Task: estimate the WC result for PbHg3S4 [I-42m].
Answer: direction-averaged hole mass m_h (harmonic mean) 1.274 m_e

Task: estimate the DFT (r2SCAN) result for trigonal Sc3In2YN6 [No. 164].
Answer: direction-averaged hole mass m_h (harmonic mean) 0.437 m_e

Q: What does rVV10 give for monoclinic ordered In0.5Ga0.5Te0.25Se0.25S0.5 [No. 8] (remark: doubtful: the gap is so narrow that the bands may be inverted)?
A: The direction-averaged hole mass m_h (harmonic mean) is 0.169 m_e.

Task: estimate the DFT (PBEsol) result for tetragonal ordered Mg0.5Hg0.25Zn0.25Te [No. 115].
Answer: direction-averaged hole mass m_h (harmonic mean) 0.233 m_e, modulus of rigidity (Hill average) 14.04 GPa, Young's modulus (Voigt–Reuss–Hill average) 37.75 GPa, elastic stiffness c11 64.07 GPa and elastic stiffness c12 22.75 GPa

Q: What does AM05 give for rhombohedral ordered TiPtGe0.5Si0.5 [No. 160]?
A: The direction-averaged hole mass m_h (harmonic mean) is 0.702 m_e.

Q: What does DFT (PBEsol) give for tetragonal YCuOS [No. 129]?
A: The direction-averaged hole mass m_h (harmonic mean) is 0.733 m_e, the modulus of rigidity (Hill average) is 45.55 GPa, the Young's modulus (Voigt–Reuss–Hill average) is 119.0 GPa, the elastic stiffness c11 is 210.9 GPa and the elastic stiffness c12 is 59.33 GPa.

Q: What does DFT (PBEsol) give for trigonal TlSnGaF6 [No. 143] (remark: doubtful)?
A: The direction-averaged hole mass m_h (harmonic mean) is 2.867 m_e.

Q: What does r2SCAN+D3(BJ) give for rhombohedral CGa4Cl6O [No. 160]?
A: The direction-averaged hole mass m_h (harmonic mean) is 1.126 m_e.

Q: What does OFR2 give for AlPSSe3 [P1]?
A: The direction-averaged hole mass m_h (harmonic mean) is 0.800 m_e.

Q: What does DFT (r2SCAN) give for HfFeIrAl [F-43m]?
A: The direction-averaged hole mass m_h (harmonic mean) is 0.263 m_e.

Q: What does PBEsol+D3(BJ) give for tetragonal Mg2AgAlTe4 [No. 121]?
A: The direction-averaged hole mass m_h (harmonic mean) is 0.366 m_e.

Q: What does WC give for Ba2InBiO6 [R-3]?
A: The direction-averaged hole mass m_h (harmonic mean) is 1.785 m_e.